{"compound": "(110) BiSn2Sr2 surface", "space_group": "Cmmm", "system": "4.4 Å film", "method": "vdW-DF", "work function [eV]": 2.87}
{"compound": "(101) GaNi2Hf2 surface", "space_group": "P4/mbm", "system": "11.8 Å film", "method": "r2SCAN-L", "work function [eV]": 3.57}
{"compound": "ZrHf4S8Te2", "system": "neutral Zr antisite on the Hf site (5-fold site) in a sheet, 30-atom cell", "method": "DFT-PBEsol", "work function [eV]": 5.10}
{"compound": "(311) L12 AgPt3 surface", "space_group": "Pm-3m", "system": "7.1 Å film", "method": "DFT-PBEsol", "work function [eV]": 5.35}
{"compound": "InSb5Se4Te5", "system": "neutral Sb antisite on the Se site (site 1 of 4) in a sheet, 30-atom cell", "method": "DFT-PBEsol", "remark": "doubtful", "work function [eV]": 4.82}
{"compound": "(100) Zn4PdPt surface", "space_group": "C2/m", "system": "12.2 Å film", "method": "DFT-PBEsol", "work function [eV]": 3.97}
{"compound": "Co2IrHf2", "system": "(100)-oriented film, about 10 Å thick (on the ordered crystal's own axes), with Ru for the outermost Co", "method": "hybrid DFT (HSE06)", "work function [eV]": 3.66}
{"compound": "dihafnium silicide (Hf2Si)", "system": "(10-10)-oriented film, about 12 Å thick, with Ti for the outermost Hf", "method": "DFT (r2SCAN)", "remark": "doubtful", "work function [eV]": 3.83}
{"compound": "Ti3Co5Al2", "space_group": "P4/mmm", "system": "(110) surface, 6.2 Å film", "method": "DFT-PBEsol", "work function [eV]": 4.55}
{"compound": "(110) orthorhombic palladium monosilicide surface", "system": "7.3 Å film", "method": "rev-vdW-DF2", "work function [eV]": 4.73}
{"compound": "AgPt2", "system": "(11-20)-oriented film, about 12 Å thick ({110} on the underlying cubic axes), with Li for the outermost Ag", "method": "DFT-PBEsol", "work function [eV]": 4.51}
{"compound": "CaRh2Al2", "space_group": "P4/mbm", "system": "(100) surface, 11.1 Å film", "method": "hybrid DFT (HSE06)", "work function [eV]": 4.37}
{"compound": "(010) SnRhY2 surface", "space_group": "P21/m", "system": "5.8 Å film", "method": "DFT-PBEsol", "work function [eV]": 3.38}
{"compound": "YPd2Ga", "space_group": "Pnma", "system": "(100) surface, 10.9 Å film", "method": "r2SCAN+SOC", "work function [eV]": 4.34}
{"compound": "HgPt", "system": "(110)-oriented film, about 8 Å thick, with Mn for the outermost Hg", "method": "DFT (r2SCAN)", "work function [eV]": 4.58}
{"compound": "(010) Ti3S surface", "space_group": "Cmcm", "system": "9.2 Å film", "method": "HSE12", "work function [eV]": 4.04}
{"compound": "La4YCu5", "space_group": "P4/mmm", "system": "(110) surface, 7.5 Å film", "method": "hybrid DFT (HSE06)", "remark": "doubtful: the cells may differ in a second way, such as a distortion that only some of them made, so their differences needn't come from the stated change", "work function [eV]": 2.92}
{"compound": "Ni5Cu6", "space_group": "C2/m", "system": "(100) surface, 12.2 Å film", "method": "DFT (r2SCAN)", "work function [eV]": 4.59}
{"compound": "ruthenium monoboride (RuB)", "space_group": "I41md", "system": "(110) slab, 6.0 Å film", "method": "optPBE-vdW", "work function [eV]": 4.46}
{"compound": "(10-10) SnNiSc surface", "space_group": "P-62m", "system": "6.2 Å film", "method": "BEEF-vdW", "work function [eV]": 3.88}
{"compound": "NbNi2Al3", "space_group": "P4/mmm", "system": "(110) surface, 6.0 Å film", "method": "DFT (r2SCAN)", "work function [eV]": 4.58}
{"compound": "TaWAu", "system": "(100) film, about 8 Å thick, with Ag for the outermost Au", "method": "hybrid DFT (HSE06)", "work function [eV]": 4.07}
{"compound": "(010) Au5Sc surface", "space_group": "C2/m", "system": "6.1 Å film", "method": "hybrid DFT (HSE06)", "work function [eV]": 4.49}
{"compound": "(110) PtRu surface", "space_group": "P4/mmm", "system": "5.7 Å film", "method": "DFT (r2SCAN)", "work function [eV]": 5.16}
{"compound": "(110) SnNb8 surface", "space_group": "I4/mmm", "system": "13.9 Å film", "method": "DFT-PBEsol", "work function [eV]": 4.65}
{"compound": "(11-20) Pd2LaBaSb2 surface", "space_group": "P-3m1", "system": "4.6 Å film", "method": "DFT (r2SCAN)", "work function [eV]": 4.16}
{"compound": "MnFe4PtNi2", "space_group": "Cm", "system": "(010) surface, 5.4 Å film", "method": "DFT-PBEsol", "work function [eV]": 4.32}
{"compound": "(11-20) ZnRh4Zr2Sc surface", "space_group": "R-3m", "system": "9.0 Å film", "method": "DFT (r2SCAN)", "work function [eV]": 4.11}
{"compound": "(11-20) V2NAs surface", "space_group": "P63/mmc", "system": "7.6 Å film", "method": "hybrid DFT (HSE06)", "work function [eV]": 4.70}
{"compound": "(100) AuNb8 surface", "space_group": "I4/mmm", "system": "4.8 Å film", "method": "optB88-vdW", "work function [eV]": 3.88}
{"compound": "(100) Bi2RhY surface", "space_group": "P4/nmm", "system": "11.3 Å film", "method": "hybrid DFT (HSE06)", "work function [eV]": 4.02}
{"compound": "CuAu5", "system": "(100)-oriented film, about 10 Å thick, with Zn for the outermost Au", "method": "WC", "work function [eV]": 3.32}